Calculated properties

crystal; case; functional; remark; result
ZnSe; Li incorporated on the Zn sublattice, charge -1, atom: Zn with 4 Se at 2.41 to 2.47 Å, 4.0 Å from the defect; PBEsol ΔSCF on r2SCAN geometries; such values missed their lab check, which had only other elements; binding-energy shift of the Zn 2p photoemission peak from its position in the defect-free material -0.36 eV
amorphous Ga-Zn-O with Ga:Zn = 1:5; "Zn atom (neighbours O at 1.92, 1.95 and 1.96 Å; H at 1.57 Å; nearest metal Zn at 2.93 Å; 1.57 Å from the defect) at interstitial H (charge -1; as H on metal; nearest metals Zn at 1.6 Å, Zn at 1.7 Å, Zn at 2.8 Å, Zn at 3.1 Å and Zn at 3.2 Å)"; LAK ΔSCF on r2SCAN geometries; "not checked against measurements; a learned potential made the glass; usually not the lowest form at this charge; includes a lasting rearrangement of the glass; without the cell's charged background, about 0.2 eV higher per unit of positive charge"; Zn 2p XPS binding energy shift vs. the mean over Zn atoms in the defect-free film -0.43 eV